DFT results

Calculations on thortveitite (scandium disilicate) (C2/m, monoclinic) with DFT (PBE) yield a shortest distance between two atoms of 1.624 Å.

With DFT (PBEsol), we obtain for zirconium titanium niobium nitride (Zr₂Ti₂NbN₅) (C2/m, monoclinic) a shortest distance between two atoms of 2.108 Å.

With DFT (PBEsol), we obtain for HfTiSi4 (C2/m) a shortest distance between two atoms of 2.357 Å.

With DFT (PBEsol), we obtain for Al6As2PSb3 (Cm) a shortest distance between two atoms of 2.386 Å.

With DFT (PBE), we obtain for the (101̄1) boron subphosphide surface (R3̄m, rhombohedral) (thickness t = 9.5 Å) (remark: doubtful) a shortest distance between two atoms of 1.682 Å.

Calculations on tungsten iridium oxide (WIrO₄) (P2₁/c, monoclinic) with DFT (PBE) yield a shortest distance between two atoms of 1.952 Å.

Calculations on AlGa5P6 (Cm) with DFT (PBE) yield a shortest distance between two atoms of 2.379 Å.

With DFT (PBE), we obtain for TiTaGeSi₃ (C2, monoclinic) a shortest distance between two atoms of 2.544 Å.

Calculations on intermetallic Nb₃Al₈ (C2/m, monoclinic) with DFT (PBE) yield a shortest distance between two atoms of 2.707 Å.

With DFT (PBEsol), we obtain for intermetallic Li₂ScAg₂ (C2/m, monoclinic) a shortest distance between two atoms of 2.550 Å.

With DFT (PBE), we obtain for lead germanide (PbGe₅) (C2/m, monoclinic) a shortest distance between two atoms of 2.456 Å.

With DFT (PBE), we obtain for ordered Hf₀.₅Zr₀.₅O₂ (P2₁/m, monoclinic) a shortest distance between two atoms of 2.063 Å.

With DFT (PBE), we obtain for Ti6CN5 (C2/m) a shortest distance between two atoms of 2.109 Å.

Calculations on monoclinic Ba₂BiTaO₆ with DFT (PBEsol) yield a shortest distance between two atoms of 1.989 Å.

Calculations on lithium nickel oxide (C2/m, monoclinic) with DFT (PBEsol) yield a shortest distance between two atoms of 1.895 Å.

Calculations on In₂Te₂S (Cm, monoclinic) with DFT (PBE) yield a shortest distance between two atoms of 2.544 Å.